- amorphous InGaZnO₄ with a low mass density of 4.75 g cm⁻³, O atom (bonded to 2 In and 1 Ga at 1.81 to 2.15 Å), defect-free, quenched sample 7: r²SCAN with semicore states (remark: such values missed their lab check; a learned potential made the glass) quadrupole coupling C_Q of ¹⁷O -4.09 MHz